| Compound | Symmetry | Case | Method | Remark | Work function [eV] |
|---|---|---|---|---|---|
| AlTiSiN | P6_3mc, hexagonal | (11-20) surface plane, 7.1 Å thick | r2SCAN | doubtful: a label or description may not fit the structure that was computed | 3.53 |
| La3ScZn4 | P4/mmm, tetragonal | (110) surface plane, 9.8 Å thick | r2SCAN | - | 3.00 |
| ordered Zr0.5Ti0.5Si2 | P-1, triclinic | (010) surface plane, 15.1 Å thick | HSE06 | - | 3.78 |
| SrPtAuSn2 | - | thin film exposing the (100) face, approximately 9 Å thick, indexed in the unit cell of the ordered structure | PBEsol | - | 3.99 |
| Hf6CN2 | P-31m, trigonal | (11-20) surface plane, 11.1 Å thick | rev-vdW-DF2 | - | 3.44 |
| Zr2CoNi | P2_1/m, monoclinic | (010) surface plane, 8.0 Å thick | r²SCAN+rVV10 | - | 4.07 |
| PdTl2 | I4/mcm, tetragonal | (101) surface plane, 10.9 Å thick | r2SCAN | - | 3.89 |
| PdGaF6 | P-1, triclinic | (010) surface plane, 11.2 Å thick | r²SCAN+SOC | - | 9.08 |
| BaRh2Zn2 | I4/mmm | (100) surface, 11.2 Å film | vdW-DF3-opt2 | - | 3.86 |
| CaCl2-type platinum dioxide | - | (001) surface plane, 6.3 Å thick | TASK | - | 5.37 |
| Ni2CuAl4 | R-3m | (11-20) surface, 6.1 Å film | PBEsol | - | 4.70 |
| Ta4Au | - | thin film exposing the (001) face, ~11 Å slab cut parallel to {110} of the cubic parent structure, with Nb occupying the outermost Ta sites | BLYP | - | 4.15 |